First-principles data

With HSE06, we obtain for La$_5$InS$_4$ (I4/m, #87) a theoretical SOC-corrected band gap of 0.00 eV.

Calculations on AgCuSnSe$_4$ (Imma, #74) with r2SCAN yield a theoretical SOC-corrected band gap of 0.00 eV.

With r2SCAN, we obtain for Li$_3$PaPu$_2$Se$_6$ (C2/m, #12) a theoretical SOC-corrected band gap of 0.00 eV.

Calculations on Hf$_3$Ru (Immm, #71) with r2SCAN yield a theoretical SOC-corrected band gap of 0.00 eV.

With r2SCAN, we obtain for Fe14RuIr (Cmmm) a theoretical SOC-corrected band gap of 0.00 eV.

Calculations on Sc$_6$Sb$_2$AsSe$_3$ (C2/m, #12) with r2SCAN yield a theoretical SOC-corrected band gap of 0.00 eV.

Calculations on RaCdGe (P6$_3$/mmc, #194) with HSE06 yield a theoretical SOC-corrected band gap of 0.00 eV.

With r2SCAN, we obtain for Fe2TeSe3 (Pm) a theoretical SOC-corrected band gap of 0.00 eV.

Calculations on ScCu9Sn2 (R-3m) with r2SCAN yield a theoretical SOC-corrected band gap of 0.00 eV.

Calculations on Rb$_3$Ag$_2$PbCl$_9$ (P$\bar{3}$m1, #164) with r2SCAN+rVV10 yield a theoretical SOC-corrected band gap of 0.00 eV.

With r2SCAN, we obtain for Ti$_2$VSn (Ama2, #40) a theoretical SOC-corrected band gap of 0.00 eV.

With r2SCAN, we obtain for Ta$_5$Ga$_2$Ge (I4/mcm, #140) a theoretical SOC-corrected band gap of 0.00 eV.

With r2SCAN, we obtain for Hf5Zr5Sn6 (Amm2) a theoretical SOC-corrected band gap of 0.00 eV.

With r2SCAN, we obtain for PdPt5Ga2 (Pbam) a theoretical SOC-corrected band gap of 0.00 eV.

Calculations on Ag$_4$SnSe$_5$ (I4/m, #87) with HSE06 yield a theoretical SOC-corrected band gap of 0.00 eV.

With r2SCAN+rVV10, we obtain for Ba$_2$AuHfSe$_5$ (Cmc2$_1$, #36) a theoretical SOC-corrected band gap of 0.00 eV.